Task: estimate the PBEsol on HSE06 geometries result for the (Ge_{Al}–N_{i}) defect complex in aluminum nitride (AlN) (charge -1, spin 1/2, about Cs symmetry, nucleus: Al with 4 N at 1.87 to 1.89 Å, 4.94 Å from the atom with the most spin, mean of 2 alike) (remark: this charge is never the stable one).
Answer: ²⁷Al quadrupolar coupling constant 2.10 MHz and site spin magnetisation (Voronoi-cell integration) 0.005 electrons